{"compound": "MeSH adsorbed on bare Co(0001)", "system": "not dissociated, surface concentration 1.19E14 cm-2", "method": "rev-vdW-DF2", "remark": "the same calculation in r2SCAN+rVV10 missed its lab check; at best metastable, as a reacted form is lower in r2SCAN+rVV10", "adsorption energy E_ads (negative = exothermic) [eV]": -1.18}
{"compound": "amorphous HfO2 with 6.7 F per nm², with adsorbed HfCl4", "system": "not dissociated, surface concentration 0.84E14 cm-2", "method": "rev-vdW-DF2//r²SCAN+rVV10", "remark": "not checked against measurements; one small patch, and a learned potential made the glass; the surface is metastable, as it has a lower form; a bond of the surface opens", "adsorption energy E_ads (negative = exothermic) [eV]": -1.41}
{"compound": "SiCl3N(CH3)2/ScSi(010) (Sc/Si-terminated, axis convention c < a < b)", "method": "rev-vdW-DF2", "remark": "this method missed its lab check; some starts fell apart, so it may be short-lived", "E_ads (negative if bound) [eV]": -0.98, "ΔE_f (references: CH4(g), NH3(g), SiH4(g), HCl(g), H2(g)) [eV]": -2.07}
{"compound": "cymene adsorbed on Ru(10-15)", "system": "cymene: p-cymene", "method": "RPBE//rev-vdW-DF2", "remark": "the same calculation in rev-vdW-DF2 missed its lab check", "E_ads (negative if bound) [eV]": -0.64, "formation energy relative to CH4(g) and H2(g) [eV]": 9.36}
{"compound": "W(110) with adsorbed SiBr(CH3)3", "method": "RPBE//rev-vdW-DF2", "remark": "the same calculation in rev-vdW-DF2 missed its lab check", "E_ads (negative if bound) [eV]": 0.10, "formation energy relative to CH4(g), SiH4(g), HBr(g) and H2(g) [eV]": 0.20}
{"compound": "2-dimethylaminoethanol adsorbed on α-cristobalite SiO2(101) with 4.9 single silanols per nm²", "system": "coverage 0.61 per nm², intact", "method": "r²SCAN+rVV10", "remark": "this method missed its lab check", "adsorption energy E_ads (negative = exothermic) [eV]": -1.22}
{"compound": "RuCp2 adsorbed on a free monolayer of WSe2", "system": "coverage 0.66 per nm², intact", "method": "ωB97M-V//r²SCAN+rVV10", "remark": "not checked against measurements", "adsorption energy E_ads (negative = exothermic) [eV]": -0.58}
{"compound": "HCl on amorphous Si3N4 bearing F and NH at 4.3 and 4.3 per nm², respectively", "system": "not dissociated, surface concentration 0.86E14 cm-2", "method": "HSE06-D3//r²SCAN+rVV10", "remark": "not checked against measurements; one small patch, and a learned potential made the glass; the surface is metastable, as it has a lower form", "adsorption energy E_ads (negative = exothermic) [eV]": -0.50}
{"compound": "AlMe3 adsorbed on bare β-Ga2O3(010)", "system": "not dissociated, surface concentration 0.73E14 cm-2", "method": "RPBE-D3//r²SCAN+rVV10", "remark": "not checked against measurements; partly dissociated, with a bond stretched by over 18%; counts from the monomer, though the vapour can be largely dimers; the surface is metastable, as it has a lower form; at best metastable, as a reacted form is lower in r2SCAN+rVV10", "adsorption energy E_ads (negative = exothermic) [eV]": -2.09}
{"compound": "Ta(NtBu)(NEtMe)3 adsorbed on hydroxylated α-Al2O3(0001), with 15.3 bridging OH per nm²", "system": "coverage 0.73 per nm², intact", "method": "HSE06-D3//r²SCAN+rVV10", "remark": "not checked against measurements", "adsorption energy E_ads (negative = exothermic) [eV]": -1.33}
{"compound": "H(ads) on bare InP(110), atomic adsorption", "system": "θ = 0.68 nm⁻²", "method": "rev-vdW-DF2//r²SCAN+rVV10", "remark": "the same calculation in r2SCAN+rVV10 missed its lab check", "adsorption energy E_ads (negative = exothermic) [eV]": -2.16, "E_ads (vs. ½ H2) [eV]": 0.27}
{"compound": "atomic Cl adsorbed on θ-TaN(0001), with a full layer of NH in the places of the next N", "system": "coverage 1.12 per nm²", "method": "vdW-DF2", "remark": "not checked against measurements; an idealized termination", "adsorption energy E_ads (negative = exothermic) [eV]": -2.20, "E_ads (vs. ½ Cl2) [eV]": -1.06}
{"compound": "HCOOH/Ge(100)-(2×1)-H (one H bonded to each dimer atom)", "system": "not dissociated, surface concentration 0.78E14 cm-2", "method": "r²SCAN+rVV10", "remark": "not checked against measurements", "adsorption energy E_ads (negative = exothermic) [eV]": -0.34}
{"compound": "MeOH adsorbate on a clean GaAs(110) surface", "system": "not dissociated, surface concentration 0.74E14 cm-2", "method": "ωB97M-V//r²SCAN+rVV10", "remark": "the same calculation in r2SCAN+rVV10 missed its lab check", "adsorption energy E_ads (negative = exothermic) [eV]": -1.03}
{"compound": "atomic S adsorbed on bare Ir(111)", "system": "coverage 0.98 per nm²", "method": "r²SCAN+rVV10", "remark": "this method missed its lab check", "adsorption energy E_ads (negative = exothermic) [eV]": -5.65}
{"compound": "Al(CH3)Cl2 adsorbed on the Al-terminated RuAl(100) surface", "method": "optB88-vdW//rev-vdW-DF2", "remark": "the same calculation in rev-vdW-DF2 missed its lab check", "E_ads (negative if bound) [eV]": -2.25, "E_f (vs. Al(s), CH4(g), HCl(g), H2(g)) [eV]": -4.03}
{"compound": "HCl adsorbed on the Si-terminated (10-11) surface of hexagonal MoSi2", "method": "optB88-vdW//rev-vdW-DF2", "remark": "the same calculation in rev-vdW-DF2 missed its lab check; some starts fell apart, so it may be short-lived", "E_ads (negative if bound) [eV]": -0.29}
{"compound": "Si(OMe)4 adsorbed on bare Cu(111)", "system": "not dissociated, surface concentration 1.14E14 cm-2", "method": "vdW-DF2", "remark": "the same calculation in r2SCAN+rVV10 missed its lab check", "adsorption energy E_ads (negative = exothermic) [eV]": -0.58}
{"compound": "Ta(NMe2)5 adsorbed on a free monolayer of MoS2, with one top S in 16 missing", "system": "coverage 0.72 per nm², intact", "method": "rev-vdW-DF2//r²SCAN+rVV10", "remark": "not checked against measurements; the gap nearly closes, so it's sensitive to the cell and method", "adsorption energy E_ads (negative = exothermic) [eV]": -0.85}
{"compound": "CH3CHCH2 adsorbed on Ni-terminated δ-Ni2Si(100) (axes b < a < c)", "method": "optB88-vdW//rev-vdW-DF2", "remark": "the same calculation in rev-vdW-DF2 missed its lab check", "E_ads (negative if bound) [eV]": -1.37, "formation energy relative to CH4(g) and H2(g) [eV]": 1.43}
{"compound": "Sn(NMe2)4 adsorbed on bare Rh(111)", "system": "coverage 1.01 per nm², intact", "method": "r²SCAN+rVV10", "remark": "this method missed its lab check; partly dissociated, with a bond stretched by over 18%; at best metastable, as a reacted form is lower in r2SCAN+rVV10", "adsorption energy E_ads (negative = exothermic) [eV]": -4.47}
{"compound": "adsorbed Al(C2H5)2F on Al/Ni-terminated NiAl(110)", "method": "optB88-vdW//rev-vdW-DF2", "remark": "the same calculation in rev-vdW-DF2 missed its lab check", "E_ads (negative if bound) [eV]": -1.58, "E_f (vs. Al(s), CH4(g), HF(g), H2(g)) [eV]": -0.32}
{"compound": "trisilylamine adsorbed on hydroxylated monoclinic ZrO2(-111), with 4.5 bridging OH per nm²", "system": "not dissociated, surface concentration 0.75E14 cm-2", "method": "rev-vdW-DF2//r²SCAN+rVV10", "remark": "not checked against measurements", "adsorption energy E_ads (negative = exothermic) [eV]": -1.05}
{"compound": "MoF6 adsorbed on bare rutile-phase TiO2(110)", "system": "not dissociated, surface concentration 0.87E14 cm-2", "method": "RPBE-D3//r²SCAN+rVV10", "remark": "not checked against measurements; the gap nearly closes, so it's sensitive to the cell and method; depends on the slab's thickness; at best metastable, as a reacted form is lower in r2SCAN+rVV10", "adsorption energy E_ads (negative = exothermic) [eV]": -0.63}
{"compound": "trisilylamine adsorbed on 4H-SiC(0001), with one H on each top Si atom", "system": "coverage 1.02 per nm², intact", "method": "r²SCAN+rVV10", "remark": "not checked against measurements", "adsorption energy E_ads (negative = exothermic) [eV]": -0.33}
{"compound": "MoF6 adsorbate on the mixed molybdenum/nitrogen termination of beta-Mo2N(001)", "method": "optB88-vdW//rev-vdW-DF2", "remark": "the same calculation in rev-vdW-DF2 missed its lab check", "E_ads (negative if bound) [eV]": -4.06, "ΔE_f (vs. Mo(s), HF(g), H2(g)) [eV]": -5.93}
{"compound": "HI on clean Si(100)-p(2×2) with buckled dimers", "system": "not dissociated, surface concentration 0.85E14 cm-2", "method": "ωB97M-V//r²SCAN+rVV10", "remark": "the same calculation in r2SCAN+rVV10 missed its lab check; at best metastable, as a reacted form is lower in r2SCAN+rVV10", "adsorption energy E_ads (negative = exothermic) [eV]": -0.24}
{"compound": "atomic iodine adsorbed on Si-terminated CoSi2(111)", "method": "RPBE//rev-vdW-DF2", "remark": "the same calculation in rev-vdW-DF2 missed its lab check", "E_ads (negative if bound) [eV]": -1.97, "formation energy relative to HI(g) and H2(g) [eV]": -0.93}
{"compound": "CO/H/Si0.5Ge0.5(100)-(2×1) with 1 ML H, i.e. one H per surface dimer atom", "system": "not dissociated, surface concentration 0.82E14 cm-2", "method": "ωB97M-V//r²SCAN+rVV10", "remark": "not checked against measurements; one random arrangement of the alloy; at best metastable, as a reacted form is lower in r2SCAN+rVV10", "adsorption energy E_ads (negative = exothermic) [eV]": -0.19}
{"compound": "adsorbed HCHO on Al/Rh-terminated RhAl(110)", "method": "optB88-vdW//rev-vdW-DF2", "remark": "the same calculation in rev-vdW-DF2 missed its lab check", "E_ads (negative if bound) [eV]": -1.24, "reaction energy to form it from the gases CH4, H2O and H2 [eV]": 1.02}
{"compound": "ZrCl4 adsorbate on the clean (0001) surface of titanium", "system": "not dissociated, surface concentration 0.84E14 cm-2", "method": "r²SCAN+rVV10", "remark": "this method missed its lab check; partly dissociated, with a bond stretched by over 18%; may include a change of the slab's magnetic state; the slab's magnetism is unchecked; the slab's magnetism is probably much exaggerated; at best metastable, as a reacted form is lower in r2SCAN+rVV10", "adsorption energy E_ads (negative = exothermic) [eV]": -4.84}
{"compound": "CH3Cl adsorbed on Si-terminated ZrSi2(021) (axes c < a < b)", "method": "RPBE//rev-vdW-DF2", "remark": "the same calculation in rev-vdW-DF2 missed its lab check", "E_ads (negative if bound) [eV]": 0.10, "reaction energy to form it from the gases CH4, HCl and H2 [eV]": 1.03}